First-principles data

Cu (111), bare, inhibitor layer of hexanethiol (bound by HexSH → C6H13S* + ½ H2), supercell area of 1.48 nm² by rev-vdW-DF2//r2SCAN+rVV10 (remark: r2SCAN+rVV10 missed its lab check on layers' densities and losses) → reaction energy per added molecule (from 0 to 0.7 per nm²) -1.42 eV, reaction energy per added molecule (from 0.7 to 1.3 per nm²) -1.49 eV, reaction energy per added molecule (from 1.3 to 2 per nm²) -1.59 eV, reaction energy per added molecule (from 2 to 2.7 per nm²) -1.40 eV, reaction energy per added molecule (from 2.7 to 3.4 per nm²) -1.51 eV, reaction energy per added molecule (from 3.4 to 4 per nm²) -1.51 eV
a-InGaZnO₄ (cooling rate 270 K/ps), O atom (neighbours Zn at 1.92 Å (which has 3 O), Zn at 1.93 Å (4 O), Zn at 1.94 Å (5 O), Zn at 2.19 Å (5 O); 3.39 Å from the defect) at an O vacancy (charge +1; the missing O was bonded to 1 In, 1 Ga and 2 Zn; nearest metals Ga at 1.6 Å, Zn at 2.1 Å, In at 2.3 Å, Zn at 2.7 Å and Ga at 3.4 Å) by DFT-r2SCAN (remark: a learned potential made the glass; the structure isn't a minimum in HSE06; this form is never the stable one in HSE06) → net s spin on the atom (in its PAW sphere) 0.003 electrons, net p spin on the atom (in its PAW sphere) 0.051 electrons